DFT results

With MACE-MPA-0+D3(BJ) (machine-learned potential), we obtain for a neutral Ag interstitial in KAgZrF6 (P312) (27-atom cell, from the pure elements) a formation energy of 1.84 eV. With PBEsol, we obtain for a neutral Ni vacancy (next to 6 Al and 2 Ti) in TiCoNi4Al4 (P1) (30-atom cell, from the pure elements) a formation energy of 1.38 eV. Calculations on the neutral Vac_Ni defect (next to 8 Ni and 4 Pd) in WPdNi6 intermetallic (P4/mmm, #123) (32-atom supercell, referenced to the pure elements) with r2SCAN (remark: doubtful: the reference from which the result counts may be unsound) yield a formation energy of 1.24 eV. Calculations on the neutral Vac_Ba defect (site 2 of 2) in barium tin bismuth oxide Ba3Sn2BiO9 (P-3m1, #164) (30-atom supercell, referenced to the pure elements) with r2SCAN yield a formation energy of 8.03 eV. With SCAN+rVV10, we obtain for a neutral Ag vacancy in Ca2RhAgN (P4/mmm) (30-atom cell, from the pure elements) (remark: doubtful: it includes the strain energy of another functional's geometry) a formation energy of 0.54 eV. With vdW-DF3-opt2, we obtain for the neutral Na_K defect in potassium sodium silver phosphide KNa2Ag3P2 (R-3m, #166) (32-atom supercell, referenced to the pure elements) (remark: doubtful: it includes the strain energy of another functional's geometry) a formation energy of 0.56 eV. Calculations on the neutral La_i defect in lanthanum indium germanide La4InGe (P2_1/m, #11) (24-atom supercell, referenced to the pure elements) with HSE06 (remark: doubtful: it includes the strain energy of another functional's geometry) yield a formation energy of 0.94 eV. With MACE-MPA-0+D3(BJ) (machine-learned potential), we obtain for a neutral La-on-Bi antisite (site 1 of 2) in LaBi2AlO6 (R3) (30-atom cell, from the pure elements) a formation energy of -5.47 eV. With r²SCAN+D3(BJ)-ATM, we obtain for the neutral Vac_Y defect (site 2 of 3) in yttrium selenide Y2Se3 (C2/m, #12) (Se-rich environment, 30 atoms per supercell) (remark: doubtful: it includes the strain energy of another functional's geometry) a formation energy of 3.51 eV. Calculations on the neutral Al_Rh defect in RuRhAl2 intermetallic (Fm-3m, #225) (32-atom supercell, referenced to the pure elements) with PBEsol (remark: doubtful) yield a formation energy of 1.45 eV. With r2SCAN, we obtain for a neutral Fe-on-Pd antisite (site 1 of 4) in Mg2FePd9 (P4/mmm) (48-atom cell, from the pure elements) a formation energy of -0.19 eV. Calculations on the neutral Nb_Pd defect (site 3 of 4) in YNb2Pd9 intermetallic (P4/mmm, #123) (24-atom supercell, referenced to the pure elements) with HSE06 (remark: doubtful: it includes the strain energy of another functional's geometry) yield a formation energy of -0.07 eV. Calculations on a neutral Cd-on-La antisite in LaAgCdP2 (P3m1) (45-atom cell, from the pure elements) with r²SCAN+D3(BJ)-ATM yield a formation energy of 4.91 eV. Calculations on the neutral O_i defect in In4AlN2As3 (P1, #1) (30-atom supercell, referenced to the pure elements) with HSE06 (remark: doubtful: it includes the strain energy of another functional's geometry) yield a formation energy of -1.57 eV. With r2SCAN, we obtain for a neutral Au-on-Pd antisite in Mn2PdAu3 (Cmmm) (36-atom cell, from the pure elements) a formation energy of 0.57 eV. With r²SCAN+D3(BJ)-ATM, we obtain for the neutral Vac_S defect (next to 1 Hf and 2 Zr) in a sheet of ordered Hf0.5Zr0.5S2 (24-atom supercell, referenced to the pure elements) (remark: doubtful: it includes the strain energy of another functional's geometry) a formation energy of 3.86 eV.